First-principles data

At the GGA-PBEsol level, the band of the Mo-O stretch of O bonded to Mo and Si (mixed with the Si-O stretch of O bonded to Mo and Si; one mode per cell) at the reacting site before the step O-MoCl4* + N2H4 → O-MoCl3(NHNH2)* + HCl (earlier: MoCl5 binds at O-H and loses Cl as HCl) on α-cristobalite SiO2(101) with a single-silanol density of 4.9 nm⁻² (lateral cell size 1.6 nm²) (remark: such values missed their lab check in r2SCAN+rVV10) shows a band position (harmonic approximation) of 953 cm⁻¹.